{"compound": "YPdAl5", "space_group": "P4/mmm", "system": "+0.5% uniaxial strain along [100]", "method": "PBEsol", "theoretical band-gap energy [eV]": 0.00}